Computed values

r2SCAN run on Li3Mg in I4/mmm finished: ρ = 0.935 g cm⁻³, average nearest-neighbor distance ⟨d_NN⟩ = 3.022 Å, a = 4.274 Å, lattice parameter c = 8.779 Å, average distance from the Li site to its 12 nearest neighbors = 3.050 Å
PBEsol run on Ni6 Sb1 Ta1 in P4/mmm finished: ρ = 11.13 g cm⁻³, average nearest-neighbor distance ⟨d_NN⟩ = 2.549 Å, a = 3.652 Å, lattice parameter c = 7.324 Å, average distance from the Ni site to its 12 nearest neighbors = 2.585 Å
r2SCAN run on C1 Pb1 Si8 in R3m finished: ρ = 3.740 g cm⁻³, average nearest-neighbor distance ⟨d_NN⟩ = 2.254 Å, a = 3.800 Å, lattice parameter c = 47.28 Å, average distance from the Pb site to its 4 nearest neighbors = 2.573 Å
r2SCAN run on L12 Ni3Sn, ε_biax = +0.5% in the (001) plane finished: ρ = 9.687 g cm⁻³, average nearest-neighbor distance ⟨d_NN⟩ = 2.610 Å, shortest Ni–neighbor distance in the first coordination shell = 2.610 Å, longest Ni bond length in the first coordination shell = 2.623 Å, ε_⊥ (normal to the (001) plane) = -0.542 %
r2SCAN run on Ir2 Nb1 in Fd-3m finished: ρ = 16.58 g cm⁻³, average nearest-neighbor distance ⟨d_NN⟩ = 2.714 Å, a = 7.259 Å, average distance from the Ir site to its 6 nearest neighbors = 2.566 Å
r2SCAN run on Ir1 Ta1 in P4/nmm finished: ρ = 18.76 g cm⁻³, average nearest-neighbor distance ⟨d_NN⟩ = 2.643 Å, a = 3.350 Å, lattice parameter c = 5.885 Å, average distance from the Ir site to its 14 nearest neighbors = 2.971 Å
r2SCAN run on Mo5 Ti3 in Pbam finished: ρ = 8.150 g cm⁻³, average nearest-neighbor distance ⟨d_NN⟩ = 2.667 Å, a = 5.346 Å, unit cell dimension b = 10.50 Å, lattice parameter c = 4.523 Å, shortest Mo–X distance (X any atom) = 2.650 Å
r2SCAN run on RePd4Ag in Pmmm finished: ρ = 13.18 g cm⁻³, average nearest-neighbor distance ⟨d_NN⟩ = 2.663 Å, a = 2.746 Å, unit cell dimension b = 3.979 Å, lattice parameter c = 8.298 Å, average distance from the Re site to its 12 nearest neighbors = 2.734 Å
HSE06+D3 run on Br1 C5 F3 O1 S1 in P21/c finished: ρ = 2.188 g cm⁻³, average nearest-neighbor distance ⟨d_NN⟩ = 1.391 Å, a = 4.385 Å, unit cell dimension b = 8.379 Å, lattice parameter c = 20.29 Å, interaxial angle β in the conventional cell = 93.89 °
r2SCAN run on Cr1 Mo1 N4 V2 in P3m1, P3m1-ordered, unlike-pair fraction 4% finished: ρ = 7.222 g cm⁻³, average nearest-neighbor distance ⟨d_NN⟩ = 2.059 Å, a = 2.755 Å, lattice parameter c = 21.41 Å
r2SCAN run on CaMgAu2Si2 in P-3m1 finished: ρ = 7.449 g cm⁻³, average nearest-neighbor distance ⟨d_NN⟩ = 2.666 Å, a = 4.300 Å, lattice parameter c = 7.161 Å, average distance from the Au site to its 7 nearest neighbors = 2.730 Å
PBEsol run on Co1 Cu1 O4 in I41md finished: ρ = 5.747 g cm⁻³, average nearest-neighbor distance ⟨d_NN⟩ = 1.837 Å, a = 6.076 Å, lattice parameter c = 5.837 Å, average distance from the Co site to its 6 nearest neighbors = 1.839 Å
r2SCAN run on FeCoPt6 in I4/mmm finished: ρ = 18.37 g cm⁻³, average nearest-neighbor distance ⟨d_NN⟩ = 2.667 Å, a = 3.865 Å, lattice parameter c = 15.55 Å, average distance from the Co site to its 12 nearest neighbors = 2.675 Å
r2SCAN run on Ba1 Ir1 Sn1 in P4/nmm finished: ρ = 8.638 g cm⁻³, average nearest-neighbor distance ⟨d_NN⟩ = 2.931 Å, a = 4.555 Å, lattice parameter c = 8.306 Å, average distance from the Sn site to its 4 nearest neighbors = 2.682 Å
PBEsol run on K1 Nb1 S3 in Amm2 finished: ρ = 3.292 g cm⁻³, average nearest-neighbor distance ⟨d_NN⟩ = 2.477 Å, a = 4.632 Å, unit cell dimension b = 6.913 Å, lattice parameter c = 7.191 Å, average first-shell bond length around the S site = 2.331 Å
PBEsol run on NaHoO2 in C2/m, P2/m order with 50% unlike pairs finished: ρ = 6.731 g cm⁻³, average nearest-neighbor distance ⟨d_NN⟩ = 2.331 Å